Q: What does PBE0 give for In2Al2AsBi3 (space group P-4m2) (on the lattice of In2Al2AsSb3) (remark: doubtful: the run may have ended in a false, metastable or unconverged electronic or spin state)?
A: The calculated band gap is 0.00 eV.

Task: estimate the DD-RSH-CAM result for orthorhombic tridymite (SiO2) (space group C2221) (+0.5% biaxial strain in the (001) plane).
Answer: calculated band gap 10.99 eV
Measurements on unstrained SiO2 (amorphous, fused silica) find a band gap of 9.0 eV (298 K).

Q: What does HISS+SOC give for AgCu2Se4V (space group No. 111)?
A: The calculated band gap is 2.03 eV.

Task: estimate the SCAN result for AlInN8Sc6 (space group No. 160).
Answer: calculated band gap 0.72 eV